Relaxed structures from a DFT study of interstitial O near the interface of amorphous HfO2 on amorphous Al2O3

They can include metastable forms and reference structures, such as a clean host or a free molecule. Learned potentials proposed many of the starting structures, and made any amorphous part.

A periodic cell (Al52Hf40O159, charge +2), relaxed in r2SCAN:
251
Lattice="11 0 0 0 11 0 0 0 23.3476" pbc="T T T"
Al 3.312 7.161 0.021
O 0.76 4.515 0.147
Hf 0.064 6.552 0.223
Hf 1.201 9.487 0.343
Hf 4.699 2.299 0.438
O 9.681 3.089 0.512
O 3.758 5.454 0.54
O 2.434 0.155 0.57
O 7.114 7.259 0.639
Hf 8.186 1.846 0.818
Hf 4.509 9.993 0.974
O 10.076 8.24 1.139
Hf 8.08 8.937 1.082
O 1.754 7.596 1.179
O 4.419 7.833 1.339
O 8.596 10.98 1.493
O 7.498 4.982 1.583
O 0.978 1.92 1.681
Hf 5.376 5.822 1.82
O 6.321 9.826 1.778
O 4.421 1.168 2.028
O 5.082 3.764 1.955
O 10.217 5.673 2.037
Hf 0.068 3.76 2.121
O 0.92 9.813 2.381
O 7.099 1.777 2.669
O 3.482 9.938 2.707
Hf 2.343 0.706 2.756
O 1.675 4.362 2.993
Hf 2.916 8 3.072
Hf 10.697 8.246 3.119
O 8.434 9.006 3.163
Hf 8.436 5.26 3.319
O 3.937 6.286 3.341
Hf 7.373 10.868 3.33
O 9.533 3.475 3.512
O 6.595 6.453 3.5
Hf 5.27 2.622 3.644
O 1.226 7.107 3.686
O 3.458 1.817 4.144
O 9.412 6.953 4.201
O 7.066 3.977 4.34
O 1.236 0.843 4.445
O 8.938 0.529 4.487
Hf 2.562 5.162 4.531
O 4.47 4.203 4.594
Hf 7.437 7.937 4.723
O 6.307 9.737 4.683
O 10.766 9.115 4.946
Hf 8.36 2.492 5.003
O 3.173 8.456 5.024
O 6.414 1.57 5.187
Hf 10.723 0.067 5.428
O 1.856 3.531 5.558
Hf 5.693 5.549 5.563
O 7.724 6.047 5.751
O 5.722 7.575 5.854
O 1.282 6.059 6.005
Hf 4.632 9.292 5.988
O 4.155 0.271 6.117
Hf 2.603 1.656 6.064
O 10.019 5.074 6.131
Hf 10.457 7.187 6.089
O 10.262 2.059 6.153
O 8.543 8.628 6.231
O 3.787 5.801 6.454
O 1.441 0.014 6.812
O 8.063 3.136 6.885
O 4.292 2.818 7.005
Hf 0.607 4.149 7.006
Hf 5.647 1.249 7.171
O 0.845 8.226 7.291
Hf 8.357 5.072 7.444
O 9.924 10.606 7.393
O 6.211 5.041 7.501
Hf 2.54 6.964 7.483
O 7.716 0.776 7.554
Hf 7.944 9.799 7.658
O 5.878 10.085 7.694
O 1.577 2.441 7.837
O 3.632 8.715 7.828
O 9.505 6.909 7.861
Hf 9.427 1.766 8.032
Hf 0.729 9.987 8.291
O 10.022 3.788 8.405
O 1.403 5.454 8.393
Hf 4.794 4.072 8.558
O 3.883 0.801 8.728
O 5.965 2.442 8.89
O 3.814 6.14 9.285
O 0.005 0.792 9.36
Hf 4.317 9.914 9.38
O 8.262 5.443 9.527
O 8.58 9.245 9.45
Hf 2.197 1.712 9.634
O 3.117 3.639 9.669
O 2.116 10.355 9.801
Hf 9.303 7.175 9.857
O 1.536 7.61 9.926
O 0.233 8.327 9.904
O 8.828 2.1 9.966
O 5.899 8.421 9.998
Hf 2.01 5.264 10.28
O 0.783 3.692 10.5
Hf 9.5 3.959 10.481
O 5.872 10.934 10.459
Hf 5.6 1.916 10.826
O 5.534 4.071 10.765
O 10.476 5.88 10.905
Hf 4.682 7.082 10.876
O 3.662 8.812 11.09
Hf 7.305 9.609 11.105
O 3.717 1.609 11.242
Hf 10.19 0.871 11.275
O 8.39 7.816 11.527
Hf 1.591 9.063 11.541
O 1.289 1.458 11.611
O 8.271 0.272 11.794
O 3.072 6.142 11.921
O 8.219 4.364 12.02
O 10.151 2.721 12.089
Al 6.499 4.677 12.082
O 6.181 6.445 12.079
O 10.99 10.183 12.082
Al 0.869 3.177 12.218
O 0.401 7.599 12.534
O 6.486 2.131 12.647
Al 2.78 1.275 12.737
Al 10.518 6.08 12.688
O 0.661 4.804 13.039
Al 7.488 7.307 13.022
O 6.868 9.091 13.021
O 2.196 10.504 13.186
Al 8.152 1.361 13.319
O 2.259 2.96 13.348
O 1.561 7.918 13.357
O 4.297 0.685 13.621
O 8.972 6.219 13.551
O 9.857 0.772 13.678
Al 2.938 6.624 13.688
O 6.552 4.536 13.874
O 3.772 8.251 13.94
Al 0.353 10.723 13.9
Al 8.318 4.513 14.044
Al 5.66 1.607 14.175
O 8.642 2.805 14.317
Al 3.676 10.063 14.272
O 7.046 0.524 14.5
O 4.451 5.901 14.464
Al 1.555 4.104 14.679
Al 6.882 9.771 14.68
O 6.809 7.292 14.77
O 0.906 1.225 14.88
Al 10.243 2.132 14.936
O 2.033 5.823 15.057
Al 5.006 7.579 15.061
Al 5.388 4.609 15.176
O 10.841 9.673 15.216
O 10.851 3.837 15.305
O 5.255 9.559 15.349
O 5.225 2.802 15.419
O 8.254 9.204 15.63
O 8.424 5.183 15.82
O 3.12 10.835 15.769
Al 8.225 7.34 15.942
O 2.421 3.206 15.99
Al 2.226 1.355 16.052
O 9.998 7.082 16.17
O 9.684 1.227 16.345
Al 10.246 5.183 16.434
Al 9.354 10.428 16.383
Al 0.085 8.458 16.482
O 4.367 7.365 16.686
Al 2.276 6.249 16.813
O 5.866 4.902 16.901
Al 4.379 10.32 17.029
O 1.652 7.921 17.134
Al 5.528 2.397 17.195
O 0.732 5.502 17.335
O 5.343 0.728 17.394
O 7.268 2.854 17.378
Al 7.652 4.661 17.362
O 7.38 7.186 17.515
Al 8.541 1.667 17.589
O 10.375 9.678 17.638
O 8.048 10.985 17.628
O 2.521 1.558 17.753
Al 2.561 3.396 17.79
O 9.602 4.381 17.942
O 3.212 5.189 17.896
Al 5.637 7.642 17.856
O 5.538 9.352 18.073
O 2.972 10.08 18.193
O 4.423 3.179 18.429
Al 4.919 4.993 18.475
Al 2.141 8.659 18.679
Al 6.888 10.279 18.718
O 1.186 3.549 18.947
Al 0.176 5.051 19.028
O 7.638 5.137 19.095
O 9.153 2.07 19.161
O 5.339 6.59 19.202
Al 10.717 10.376 19.241
Al 2.707 0.512 19.257
Al 8.03 6.985 19.301
O 0.875 0.641 19.544
O 9.752 6.89 19.508
O 7.662 8.873 19.528
Al 8.84 3.855 19.611
O 0.713 8.995 19.678
O 1.146 6.266 19.945
O 3.09 7.925 19.939
O 6.731 0.447 20.12
Al 1.016 2.309 20.199
O 2.769 1.998 20.297
O 5.381 4.443 20.286
Al 3.997 3.216 20.399
O 9.476 10.79 20.4
O 10.296 4.253 20.549
Al 0.034 7.566 20.451
O 3.802 10.652 20.541
Al 8.293 1.294 20.558
Al 2.711 6.318 20.777
O 7.879 3.065 20.909
Al 5.736 6.101 21.005
O 7.287 6.986 21.038
O 3.004 4.541 21.126
Al 3.996 8.9 21.146
Al 7.26 8.732 21.233
Al 5.3 0.321 21.268
O 5.088 2.255 21.437
O 5.676 9.387 21.572
Al 6.404 3.502 21.662
O 4.334 6.979 21.734
O 0.486 2.414 21.91
Al 9.571 10.631 22.143
O 0.093 8.102 22.166
O 8.505 1.013 22.334
Al 10.387 3.872 22.342
O 6.381 5.107 22.446
O 1.947 6.352 22.424
O 8.415 9.313 22.446
O 9.453 5.55 22.726
O 3.117 8.974 22.785
Al 2.516 4.566 22.899
O 0.104 10.965 22.906
O 5.165 0.407 23.049
O 2.827 2.8 23.239
Al 1.351 1.544 23.285
O 6.638 2.728 23.322
Al 7.787 5.748 23.319

A periodic cell (Al52Hf40O159, charge +2), relaxed in r2SCAN:
251
Lattice="11 0 0 0 11 0 0 0 23.3476" pbc="T T T"
Al 3.332 7.16 0.027
O 0.773 4.513 0.15
Hf 0.074 6.554 0.235
Hf 1.213 9.497 0.347
Hf 4.712 2.289 0.446
O 9.688 3.081 0.507
O 3.779 5.45 0.54
O 2.437 0.161 0.553
O 7.148 7.262 0.617
Hf 8.188 1.847 0.81
Hf 4.536 9.99 0.984
Hf 8.094 8.942 1.086
O 1.769 7.603 1.172
O 10.09 8.241 1.15
O 4.444 7.825 1.34
O 8.614 10.989 1.485
O 7.492 4.97 1.559
O 0.996 1.927 1.68
Hf 5.376 5.815 1.848
O 6.341 9.823 1.798
O 4.426 1.152 2.024
O 5.085 3.757 1.965
O 10.21 5.653 2.013
Hf 0.091 3.759 2.137
O 0.915 9.841 2.37
O 7.085 1.779 2.645
O 3.471 9.935 2.679
Hf 2.347 0.706 2.758
O 1.671 4.393 3.023
Hf 2.922 7.996 3.066
Hf 10.69 8.303 3.149
O 8.466 9.031 3.169
Hf 8.459 5.262 3.275
O 3.939 6.28 3.342
Hf 7.409 10.894 3.353
O 9.553 3.481 3.517
O 6.632 6.456 3.498
Hf 5.276 2.621 3.663
O 1.215 7.141 3.684
O 3.463 1.828 4.135
O 9.408 6.948 4.194
O 1.245 0.855 4.449
O 7.114 4.023 4.371
O 8.952 0.577 4.514
O 4.496 4.214 4.612
Hf 2.576 5.177 4.584
Hf 7.455 7.949 4.721
O 6.36 9.766 4.72
O 3.187 8.506 4.979
O 10.774 9.155 4.965
Hf 8.384 2.541 5.057
O 6.433 1.61 5.19
Hf 10.743 0.104 5.478
O 1.872 3.53 5.566
Hf 5.698 5.554 5.615
O 5.726 7.586 5.824
O 7.72 6.129 5.855
O 1.26 6.062 6.024
Hf 4.626 9.295 6.006
O 4.158 0.273 6.07
Hf 2.603 1.644 6.077
O 9.982 5.094 6.136
Hf 10.439 7.203 6.118
O 10.28 2.114 6.199
O 8.582 8.625 6.221
O 3.779 5.861 6.435
O 1.401 0.044 6.848
O 8.08 3.181 6.934
O 4.29 2.822 6.996
Hf 0.579 4.132 6.993
Hf 5.636 1.251 7.178
O 0.859 8.229 7.306
O 9.887 10.642 7.41
O 6.223 5.016 7.521
Hf 8.373 5.115 7.536
O 7.702 0.827 7.551
Hf 2.502 6.962 7.58
Hf 7.912 9.841 7.596
O 5.858 10.116 7.673
O 1.575 2.439 7.833
O 3.669 8.691 7.821
O 9.554 6.926 7.909
Hf 9.4 1.819 8.09
O 10.038 3.836 8.446
O 1.475 5.341 8.369
Hf 0.628 9.952 8.359
Hf 4.806 4.048 8.594
O 3.848 0.785 8.654
O 5.955 2.399 8.912
O 4.028 5.971 9.269
O 10.992 0.838 9.37
O 8.401 9.282 9.393
Hf 4.271 9.912 9.386
Hf 2.198 1.641 9.608
O 8.324 5.498 9.586
O 3.12 3.534 9.679
O 2.112 10.343 9.756
Hf 9.384 7.329 9.922
O 2.01 7.351 9.879
O 10.967 8.688 9.939
O 8.855 2.197 10.016
O 5.814 8.459 9.991
Hf 2.127 5.266 10.267
O 5.816 10.959 10.411
O 0.727 3.872 10.593
Hf 9.554 4.09 10.554
O 5.547 4.027 10.781
Hf 4.627 7.099 10.846
Hf 5.577 1.914 10.857
O 10.433 6.09 11.139
Hf 7.233 9.656 11.072
O 3.699 1.507 11.231
O 3.619 8.855 11.157
Hf 10.16 0.9 11.286
Hf 1.502 8.913 11.362
O 8.316 7.917 11.509
O 1.26 1.494 11.585
O 8.208 0.32 11.773
O 3.179 6.014 11.95
O 6.134 6.463 12.037
O 10.15 2.74 12.142
O 8.199 4.402 12.072
Al 6.471 4.707 12.08
O 10.955 10.142 12.06
Al 0.853 3.229 12.245
Al 2.723 1.232 12.714
O 6.428 2.129 12.693
Al 10.691 6.324 12.937
O 1.104 7.476 12.85
Al 7.418 7.355 12.97
O 6.749 9.112 12.991
O 2.127 10.436 13.139
O 0.631 4.812 13.183
Al 8.095 1.369 13.329
O 2.268 2.947 13.327
O 8.912 6.369 13.551
Al 2.678 6.644 13.568
O 4.204 0.664 13.667
O 9.805 0.738 13.652
Al 0.334 10.685 13.815
O 6.539 4.589 13.882
Al 8.324 4.553 13.973
O 3.506 8.195 13.987
Al 5.589 1.572 14.189
Al 3.546 10.02 14.248
O 8.632 2.829 14.317
O 4.363 5.853 14.448
O 6.989 0.505 14.513
Al 1.594 4.031 14.676
O 6.663 7.29 14.727
Al 6.782 9.749 14.65
O 0.9 1.178 14.82
Al 10.229 2.066 14.888
Al 4.849 7.552 15.017
O 2.11 5.768 15.084
O 10.829 9.659 15.148
Al 5.362 4.596 15.166
O 10.765 6.494 15.255
O 5.138 9.499 15.291
O 5.209 2.805 15.405
O 10.931 3.658 15.362
O 8.18 9.17 15.57
O 8.482 5.245 15.801
Al 8.1 7.284 15.831
O 3.009 10.746 15.78
Al 2.186 1.311 16.036
O 2.465 3.154 15.987
O 9.941 7.309 16.18
O 9.641 1.177 16.295
Al 9.282 10.394 16.331
Al 10.338 4.984 16.383
Al 0.192 8.604 16.473
O 4.288 7.312 16.68
Al 2.308 6.252 16.838
O 5.877 4.902 16.88
Al 4.326 10.281 16.994
Al 5.518 2.37 17.16
O 1.658 7.923 17.154
O 5.284 0.703 17.289
O 7.258 2.833 17.342
Al 7.673 4.639 17.319
O 0.72 5.514 17.367
O 7.368 7.176 17.465
Al 8.522 1.632 17.552
O 10.382 9.74 17.598
O 8.004 10.952 17.59
O 2.478 1.52 17.747
Al 2.571 3.353 17.788
Al 5.613 7.606 17.806
O 9.596 4.302 17.894
O 3.211 5.151 17.906
O 5.524 9.321 18.015
O 2.965 10.059 18.215
O 4.431 3.144 18.409
Al 4.931 4.962 18.463
Al 2.133 8.648 18.713
Al 6.875 10.229 18.697
O 1.182 3.543 18.934
Al 0.167 5.056 19.046
O 9.142 2.019 19.126
O 7.655 5.117 19.05
O 5.344 6.575 19.174
Al 10.703 10.387 19.234
Al 2.697 0.5 19.263
Al 8.028 6.96 19.262
O 9.762 6.839 19.468
O 7.674 8.845 19.499
O 0.87 0.63 19.572
Al 8.837 3.808 19.573
O 0.672 8.978 19.654
O 1.145 6.256 19.967
O 3.083 7.916 19.959
O 6.714 0.422 20.08
Al 1.008 2.311 20.198
O 2.766 2.002 20.274
O 5.38 4.432 20.262
Al 4 3.211 20.399
O 9.458 10.766 20.393
Al 8.275 1.265 20.533
O 10.284 4.216 20.53
Al 0.015 7.548 20.45
O 3.794 10.648 20.548
Al 2.715 6.308 20.792
O 7.855 3.033 20.855
Al 5.745 6.091 20.986
O 7.3 6.97 21.002
O 3.011 4.533 21.132
Al 7.277 8.714 21.216
Al 4.006 8.89 21.155
Al 5.304 0.311 21.26
O 5.09 2.241 21.422
O 5.691 9.378 21.535
Al 6.408 3.486 21.648
O 4.351 6.969 21.727
O 0.499 2.418 21.911
Al 9.566 10.63 22.141
O 0.083 8.084 22.157
O 8.494 1.011 22.315
Al 10.395 3.873 22.348
O 6.406 5.098 22.407
O 1.963 6.35 22.435
O 8.415 9.308 22.44
O 9.468 5.543 22.711
O 3.14 8.97 22.789
Al 2.529 4.563 22.909
O 0.104 10.958 22.893
O 5.184 0.396 23.042
O 2.844 2.798 23.237
Al 1.363 1.549 23.284
O 6.639 2.728 23.306
Al 7.795 5.742 23.303

A periodic cell (Al52Hf40O159, charge +2), relaxed in r2SCAN:
251
Lattice="11 0 0 0 11 0 0 0 23.3476" pbc="T T T"
Al 3.32 7.147 0.026
O 0.771 4.499 0.154
Hf 0.068 6.539 0.242
Hf 1.213 9.482 0.339
Hf 4.711 2.278 0.445
O 2.442 0.15 0.549
O 9.687 3.071 0.516
O 3.77 5.445 0.543
O 7.127 7.259 0.6
Hf 8.19 1.833 0.809
Hf 4.528 9.977 0.976
Hf 8.085 8.93 1.092
O 1.763 7.589 1.172
O 10.077 8.226 1.153
O 4.434 7.823 1.333
O 8.605 10.976 1.485
O 7.491 4.979 1.559
O 0.999 1.923 1.676
Hf 5.377 5.822 1.842
O 6.331 9.815 1.795
O 4.428 1.151 2.025
O 5.085 3.76 1.957
O 10.21 5.645 2.018
Hf 0.086 3.753 2.144
O 0.923 9.827 2.365
O 7.084 1.778 2.641
Hf 2.358 0.711 2.749
O 3.477 9.935 2.681
O 1.667 4.398 3.027
Hf 2.909 8.004 3.068
Hf 10.682 8.303 3.143
O 8.454 9.028 3.171
Hf 8.447 5.268 3.285
O 3.929 6.292 3.34
Hf 7.39 10.888 3.345
O 9.543 3.483 3.518
O 6.626 6.471 3.48
Hf 5.284 2.643 3.66
O 1.205 7.142 3.697
O 3.469 1.844 4.132
O 9.41 6.956 4.193
O 7.089 4.011 4.342
O 1.24 0.882 4.421
O 8.94 0.575 4.491
O 4.488 4.237 4.615
Hf 2.571 5.193 4.576
Hf 7.447 7.942 4.724
O 6.346 9.767 4.717
Hf 8.367 2.537 5.036
O 3.179 8.513 4.983
O 10.765 9.166 4.957
O 6.421 1.612 5.185
Hf 10.736 0.126 5.437
O 1.864 3.552 5.557
Hf 5.694 5.563 5.646
O 7.716 6.1 5.815
O 5.712 7.59 5.823
O 1.292 6.085 6.042
Hf 4.625 9.312 5.991
O 4.153 0.295 6.088
Hf 2.603 1.672 6.063
O 10.014 5.112 6.133
Hf 10.466 7.214 6.098
O 10.265 2.11 6.17
O 8.566 8.625 6.225
O 3.792 5.842 6.511
O 1.403 0.071 6.803
O 8.072 3.2 6.907
O 4.3 2.864 6.998
Hf 0.604 4.169 7.005
Hf 5.635 1.287 7.184
O 0.869 8.257 7.294
O 9.884 10.652 7.38
O 7.697 0.835 7.54
Hf 8.388 5.13 7.513
O 6.24 5.064 7.561
Hf 2.515 6.995 7.601
Hf 7.915 9.845 7.599
O 5.861 10.123 7.677
O 1.597 2.469 7.823
O 3.676 8.719 7.818
O 9.572 6.943 7.887
Hf 9.398 1.828 8.053
Hf 0.636 10.002 8.299
O 10.043 3.833 8.417
O 1.45 5.397 8.405
Hf 4.806 4.103 8.614
O 3.895 0.84 8.675
O 5.968 2.454 8.901
O 10.984 0.867 9.334
O 3.991 6.03 9.361
O 8.421 9.252 9.386
Hf 4.329 9.952 9.358
Hf 2.207 1.738 9.62
O 8.364 5.511 9.574
O 3.129 3.61 9.711
O 2.127 10.409 9.703
Hf 9.438 7.319 9.895
O 1.996 7.441 9.879
O 10.999 8.733 9.915
O 8.827 2.199 9.981
O 5.827 8.452 10.018
Hf 2.047 5.319 10.31
O 5.887 10.966 10.39
O 0.771 3.755 10.531
Hf 9.567 4.059 10.518
Hf 5.605 1.921 10.841
O 5.561 4.042 10.792
Hf 4.615 7.144 10.932
O 10.584 6.003 11.004
O 3.665 8.956 11.15
Hf 7.266 9.617 11.079
Hf 10.148 0.914 11.239
O 3.727 1.527 11.237
Hf 1.585 9.097 11.263
O 8.395 7.868 11.516
O 1.294 1.464 11.571
O 8.237 0.293 11.763
O 8.24 4.402 12.041
O 3.039 6.161 12.011
O 10.984 10.241 12.013
O 10.161 2.715 12.119
Al 6.517 4.723 12.065
O 6.168 6.481 12.055
Al 0.878 3.172 12.221
O 0.524 7.853 12.619
Al 2.75 1.219 12.719
O 6.445 2.086 12.681
Al 10.687 6.222 12.828
Al 7.506 7.323 13.001
O 6.831 9.088 13.004
O 0.646 4.741 13.101
O 2.128 10.412 13.144
Al 8.105 1.331 13.328
O 2.264 2.903 13.352
O 9.025 6.279 13.566
O 4.22 0.63 13.663
O 9.796 0.717 13.689
Al 2.855 6.532 13.774
O 1.032 7.19 13.833
Al 0.309 10.671 13.837
O 6.58 4.565 13.852
Al 8.356 4.518 13.986
O 3.59 8.183 13.976
Al 5.603 1.547 14.185
O 8.627 2.792 14.303
Al 3.57 9.991 14.251
O 4.454 5.885 14.443
O 7.003 0.482 14.517
Al 1.545 3.997 14.703
Al 6.846 9.723 14.672
O 0.877 1.176 14.843
O 6.782 7.287 14.752
Al 10.213 2.089 14.914
Al 4.954 7.561 15.031
Al 5.407 4.601 15.139
O 2.118 5.642 15.177
O 10.821 9.631 15.18
O 5.194 9.491 15.302
O 5.213 2.809 15.376
O 10.841 3.776 15.352
O 8.237 9.165 15.612
O 8.421 5.161 15.803
O 3.021 10.713 15.777
Al 8.219 7.292 15.906
O 2.4 3.094 16.015
Al 2.175 1.261 16.052
O 9.989 7.043 16.197
O 9.669 1.185 16.333
Al 9.353 10.385 16.343
Al 10.234 5.151 16.435
Al 0.092 8.416 16.439
O 4.361 7.324 16.683
O 5.853 4.862 16.89
Al 2.266 6.185 16.871
Al 4.353 10.252 16.988
Al 5.503 2.382 17.14
O 1.647 7.869 17.133
O 5.255 0.715 17.237
Al 7.636 4.611 17.328
O 7.248 2.807 17.361
O 0.701 5.472 17.377
O 7.388 7.15 17.503
Al 8.522 1.617 17.569
O 10.385 9.651 17.607
O 8.032 10.937 17.611
O 2.478 1.474 17.767
Al 2.549 3.319 17.802
Al 5.647 7.609 17.831
O 9.569 4.337 17.939
O 3.191 5.134 17.953
O 5.563 9.332 18.04
O 2.988 10.021 18.213
O 4.411 3.123 18.412
Al 4.911 4.954 18.467
Al 2.127 8.609 18.677
Al 6.93 10.198 18.728
O 1.157 3.504 18.947
O 9.149 2.018 19.139
Al 0.149 5.03 19.062
O 7.636 5.093 19.071
O 5.352 6.56 19.185
Al 10.704 10.331 19.222
Al 2.699 0.456 19.273
Al 8.041 6.943 19.283
O 9.764 6.803 19.509
O 7.701 8.815 19.535
O 0.869 0.586 19.567
Al 8.83 3.793 19.597
O 0.691 8.944 19.664
O 3.084 7.889 19.939
O 1.145 6.224 19.97
O 6.727 0.401 20.09
Al 0.998 2.265 20.203
O 2.758 1.97 20.282
O 5.378 4.411 20.259
Al 3.994 3.183 20.391
O 9.468 10.748 20.388
Al 8.285 1.25 20.54
Al 0.028 7.522 20.464
O 3.797 10.623 20.547
O 10.273 4.202 20.551
Al 2.716 6.286 20.784
O 7.848 3.013 20.867
Al 5.738 6.07 20.991
O 7.299 6.939 21.024
O 3.017 4.512 21.132
Al 4.001 8.861 21.144
Al 7.275 8.682 21.244
Al 5.309 0.287 21.26
O 5.087 2.218 21.417
O 5.688 9.354 21.536
Al 6.398 3.466 21.65
O 4.345 6.954 21.724
O 0.495 2.398 21.914
Al 9.573 10.61 22.137
O 0.086 8.077 22.168
O 8.508 0.996 22.316
Al 10.395 3.858 22.357
O 6.389 5.075 22.415
O 1.958 6.334 22.428
O 8.417 9.296 22.448
O 9.463 5.533 22.718
O 3.131 8.955 22.778
Al 2.528 4.552 22.909
O 0.106 10.945 22.895
O 5.185 0.381 23.039
O 2.845 2.787 23.237
Al 1.365 1.537 23.285
O 6.639 2.709 23.306
Al 7.785 5.737 23.294
